## WCrSi₄ [Cmmm], +0.8% isotropic strain within the (001) plane
PET-OMAD-S (machine-learned potential) results
E_strained − E_unstrained: 2.612 meV per atom
mean biaxial stress (tension positive): 4.037 GPa

## RbRu₂Ge₂ [Fddd], -1% isotropic strain within the (100) plane
PBE results
E_strained − E_unstrained: 1.642 meV per atom
mean biaxial stress (tension positive): -1.138 GPa

## Mn₂IrPd [C2/m], +1% isotropic strain within the (001) plane
MACE-MPA-0 (machine-learned potential) results
E_strained − E_unstrained: 1.888 meV per atom
mean biaxial stress (tension positive): 2.026 GPa

## sodium metagermanate [Cmc2₁], +1.5% isotropic strain within the (001) plane
PET-OMat-S (machine-learned potential) results
E_strained − E_unstrained: 2.192 meV per atom
mean biaxial stress (tension positive): 1.590 GPa

## In5GaN6 [P3m1], +0.5% uniaxial strain along [0001]
PBE results
E_strained − E_unstrained: 0.191 meV per atom
stress along the uniaxial loading direction (positive for tension): 0.940 GPa

## GeSi₂O₆ [C222], +1% [001] uniaxial strain
LDA results
E_strained − E_unstrained: 0.301 meV per atom
stress along the uniaxial loading direction (positive for tension): 0.788 GPa

## Sc2Ge2Te5 [P-3m1], -2.25% biaxial strain in the (0001) plane
rev-vdW-DF2 results
E_strained − E_unstrained: 8.161 meV per atom
mean biaxial stress (tension positive): -2.051 GPa

## zircon-type hafnium(IV) silicate, +2.25% shear deformation between [100] and [001]
PET-OMat-S (machine-learned potential) results
E_strained − E_unstrained: 1.920 meV per atom
shear component of the stress tensor: 2.457 GPa

## HfZrGe₂O₈ [I4̄], +1% isotropic strain within the (100) plane
PBE results
E_strained − E_unstrained: 2.065 meV per atom
mean biaxial stress (tension positive): 3.376 GPa

## MgSc₂Ga₂ [P4/mbm], +1.5% isotropic strain within the (001) plane
PBEsol results
remark: doubtful
E_strained − E_unstrained: 1.622 meV per atom

## Mg3Zn2O5 [R-3m], -1.5% uniaxial strain along [0001]
rigid-ion Morse (force field) results
E_strained − E_unstrained: 1.826 meV per atom
stress along the uniaxial loading direction (positive for tension): -4.138 GPa

## AgO [P21/c], +0.8% biaxial strain in the (001) plane
PBE results
E_strained − E_unstrained: 0.288 meV per atom
mean biaxial stress (tension positive): 0.594 GPa